Computed values

According to DFT-PBEsol, the (10-11) surface of RaCa2Sb2 [P-3m1] (11.9 Å film) has an electron affinity of 2.24 eV.
According to hybrid DFT (HSE06), a (100) slab of TeO₂ (tellurium(IV) oxide) [Fdd2, No. 43] (9.7 Å thin film) has an electron affinity of 3.23 eV.
According to rVV10, a sheet of InGaS2Se [Cmc21] (3 layers) has an electron affinity of 5.24 eV.
At the DFT-PBEsol level, a (010) slab of yttrium tin telluride Y₄SnTe₄ [C2/m, No. 12] (8.6 Å thin film) shows an electron affinity of 3.94 eV.